Calculated properties

a free-standing (-111) film of 6 cation layers cut from monoclinic (P21/c) HfO2, bare, doped with 2 Lu for Hf and 1 O vacancy per 44 Å² cell, dopants in the second cation layer; r2SCAN+rVV10 (remark: not checked against measurements; includes a move of the O vacancy to the surface); Lu dopant solution energy vs. bixbyite Lu₂O₃ taken in and monoclinic HfO₂ expelled 0.232 eV per Lu; doping-induced change in the vacuum level difference (dopant-side surface minus opposite surface) -0.80 eV
unsupported 6-cation-layer (001) slab cleaved from ferroelectric o-Hf₀.₅Zr₀.₅O₂ (Pca21), P along c, Hf/Zr alternating planes, 1×2, +P face capped with 2 OH⁻ and −P face with 2 H⁺, 2×Lu_Hf and 1×V_O per 53 Å² cell, dopants in the topmost cation layer at the OH⁻-capped +P face; r2SCAN on r2SCAN+rVV10 geometries (remark: not checked against measurements; includes a lasting rearrangement of the host); Lu dopant solution energy vs. bixbyite Lu₂O₃ taken in and monoclinic HfO₂ expelled -0.082 eV per Lu